First-principles data

- Sr2MnNpS6 in P21/c: HSE calculated E_gap 0.21 eV
- Ca2CuAl2 in Immm: r²SCAN unsigned quadrupole coupling constant (QCC) of Cu 10.8 MHz, highest Cu NQR frequency 5.98 MHz, Vzz(Al) -1.56 ×10²¹ V/m², Al-site field-gradient asymmetry parameter 0.13, unsigned quadrupole coupling constant (QCC) of Al 5.54 MHz, highest Al NQR frequency 1.66 MHz